First-principles data

| crystal | case | theory | remark | segregation energy from a substitutional site in bulk Cu (negative if bound) [eV] |
|---|---|---|---|---|
| Pb segregated at the Σ5 (310)[001] symmetric tilt grain boundary in fcc Cu | one solute per 0.81 nm² of GB, occupying the most loosely packed Cu site | r2SCAN meta-GGA | this method missed its lab check | -1.39 |